Simulation summary

hybrid DFT (HSE06) gives the (110) facet of ordered Hg₀.₅Zn₀.₅Te (I-42d) (thickness t = 13.4 Å) a valence band maximum below the vacuum level of 5.49 eV.
HSEsol gives a freestanding sheet of C2 F6 O6 S2 Zn1 (R-3) (2-layer-thick film) a valence band maximum below the vacuum level of 9.19 eV.
HSEsol+SOC gives the (001) facet of plumbic oxide (Pnnm) (thickness t = 8.5 Å) a valence band maximum below the vacuum level of 7.76 eV.
HISS gives the (101) facet of H4 Na2 Pd1 (I4/mmm) (thickness t = 12.3 Å) a valence band maximum below the vacuum level of 6.31 eV.
DFT (r2SCAN) predicts that the (10-10) facet of Ag2 In1 O4 Sc1 (P-3m1) (thickness t = 5.6 Å) has a valence band maximum below the vacuum level of 5.56 eV.
DFT-PBEsol gives the (010) surface of CsPbAs (R3m) (6.5 Å film) a valence band maximum below the vacuum level of 3.18 eV.
HSE03 gives the (010) surface of R-Nb2O5 (C2/m) (9.6 Å film) a valence band maximum below the vacuum level of 7.19 eV. When Nb2O5 (phase not stated) is measured, the ionisation energy is 7.79 eV.
mTASK gives a sheet of CdCl2-type CoCl2 (R-3m) (1 layer) a valence band maximum below the vacuum level of 6.71 eV.
DFT (LDA) gives the (100) surface of CdHg2Zn2Te5 (I-4m2) (4.5 Å film) a valence band maximum below the vacuum level of 5.28 eV.
MS1 gives a freestanding sheet of Br6 Ga2 Ra1 a valence band maximum below the vacuum level of 7.00 eV.
hybrid DFT (HSE06) gives the (001) facet of wolframite-type gallium orthoniobate (thickness t = 7.4 Å) a valence band maximum below the vacuum level of 7.79 eV.
MS-B86bl gives the (010) facet of Ag1 Sb1 Se1 (Pnma) (thickness t = 6.4 Å) a valence band maximum below the vacuum level of 4.86 eV.
hybrid DFT (HSE06) predicts that the (010) surface of Li2ZrO3 (Cmmm) (14.2 Å film) has a valence band maximum below the vacuum level of 6.95 eV.
r²SCAN+rVV10 gives the (110) facet of ordered HgS₀.₅Se₀.₅ (I-42d) (thickness t = 8.5 Å) a valence band maximum below the vacuum level of 5.64 eV.
DFT (r2SCAN) predicts that the (11-20) facet of Cu1 K1 Te1 (P-6m2) (thickness t = 6.6 Å) has a valence band maximum below the vacuum level of 4.18 eV.
DFT (LDA) gives a (110) slab of silver monobromide (roughly 14 Å in thickness, outermost Ag sites occupied by Rb) a valence band maximum below the vacuum level of 1.95 eV.